DFT results

When tetragonal AgInGa4S4Se4 (space group No. 111) is calculated with DFT (PBEsol), the bulk modulus K is 40 GPa.
We ran DFT (PBEsol) on tetragonal In2B2P3As (space group No. 115) and found that its bulk modulus K is 96 GPa.
We ran DFT (PBEsol) on cubic HfRuCoGa (space group No. 216) and found that its bulk modulus K is 210 GPa.
We ran DFT (PBEsol) on Na2BaO2 (space group P-3m1) and found that its bulk modulus K is 61 GPa.
When Ag2In2Se3Te (space group C2) is calculated with DFT (PBEsol), the bulk modulus K is 51 GPa.
We ran DFT (PBEsol) on Mo2RuNi (space group P4/mmm) and found that its bulk modulus K is 286 GPa.
We ran DFT (PBEsol) on WRuAl (space group I4mm) and found that its bulk modulus K is 244 GPa.
When hexagonal AgTlTe (space group No. 187) is calculated with DFT (PBEsol), the bulk modulus K is 36 GPa.